DFT results

[LDA] NaNCO (R3m, #160), -1.2% biaxial strain in the (0001) plane: effective mass of electrons = 0.60 m_0
[PBEsol] neptunium diarsenide (NpAs2) (P4/nmm, #129): magnetization M = 0.99 Bohr magnetons per atom
[r2SCAN+rVV10] ZrSnSe2Te2 (P2/m, #10): unit cell dimension a = 6.575 Å, b-axis length = 3.870 Å, c lattice constant = 7.030 Å, theoretical density = 5.801 g/cc, mean nearest-neighbor separation = 2.786 Å, angle between the a and c axes of the conventional cell = 94.27 deg
[r2SCAN+D3(BJ)] MgSn5O6 (P4mm, #99), +2% biaxial strain in the (001) plane: hole effective mass mh* harmonically averaged over directions = 1.506 m_0, strain energy = 7.546 meV/atom, mean in-plane stress (negative in compression) = 3.566 GPa
[HSEsol] KAu2PSe4 (I222, #23): effective mass of electrons = 0.67 m_0
[TM] RbCdBiBr6 (P312, #149): computed electronic band gap = 3.64 eV
[r²SCAN] alpha-tantalum hemicarbide (P-3m1, #164): N(E) within ~0.2 eV of EF = 0.233 states/eV per atom, Voigt–Reuss–Hill shear modulus = 149.9 GPa, isotropic Young's modulus in the Voigt–Reuss–Hill (VRH) scheme = 379.9 GPa, C11 = 491.0 GPa, C12 = 173.8 GPa, C13 = 145.9 GPa
[PET-MAD-S 1.6 (machine-learned potential)] Hg2Zn3S4Se (I-4m2, #119): Voigt–Reuss–Hill shear modulus = 22.25 GPa, isotropic Young's modulus in the Voigt–Reuss–Hill (VRH) scheme = 59.79 GPa, C11 = 99.82 GPa, C12 = 33.82 GPa, C13 = 55.20 GPa, C33 = 85.30 GPa
[HSE06] γ-silicon nitride (Fd-3m, #227): unit cell dimension a = 7.708 Å, theoretical density = 4.070 g/cc, mean nearest-neighbor separation = 1.798 Å, minimum first-shell coordination distance d_min of N = 1.768 Å, distance from nitrogen to the furthest atom in its first coordination sphere = 1.871 Å [measured: a = 7.8 Å (γ, powder, X-ray diffraction), density 4.03 g/cm³ (γ, spinel)]
[HSE06] KCN5O2 (P21/c, #14): computed electronic band gap = 4.27 eV
[AM05+U+SOC] BiCrCl6 (C2, #5): maximum site-projected spin moment = 3.085 μB, maximum absolute local orbital moment = 0.030 μB
[EV93] TiRhCoPb (F-43m) (remark: not the ground state): N(E) within ~0.2 eV of EF = 0.334 states/eV per atom, average Fermi velocity = 2.110 10⁵ m/s, spin polarization P close to the Fermi level = 39.71 %, maximum site-projected spin moment = 1.507 μB